Computed values

[r²SCAN ΔSCF] a-InGaZnO4 (cooling rate 3 K/ps), O atom (neighbours Ga at 1.86 Å (which has 4 O), Ga at 1.89 Å (4 O), In at 2.17 Å (4 O); 2.4 Å from the defect) at an O vacancy (charge 0; the missing O was bonded to 2 In and 1 Ga; nearest metals In at 1.4 Å, In at 2.3 Å, Ga at 2.4 Å, In at 3.1 Å and Zn at 3.2 Å) (remark: not checked against measurements; a learned potential made the glass): EB(O 1s) − ⟨EB(O 1s, defect-free film)⟩ = 0.34 eV
[r²SCAN ΔSCF on HSE06 geometries] monoclinic HfO2(001) film on an amorphous SiO2 substrate, O atom (bonded to 1 Si at 1.60 Å and 2 Hf at 2.24 to 2.27 Å; 3.6 Å from the defect's centre; at the interface) at interstitial H (charge +1; 3.3 Å into the amorphous SiO2 from the interface) in a stack (remark: atoms' shifts narrowly missed their lab check; one small model of the interface): EB(O 1s, with defect) − EB(O 1s, same atom without defect) = 0.83 eV